When interstitially incorporated W in amorphous Si2N2O (charge state 0, averaged over the lowest-energy site in each cell) is calculated with r2SCAN (remark: this method missed its lab check; a learned potential made the glass; the guest binds to a flaw of the glass in some cells), the NN distance around W is 1.97 Å.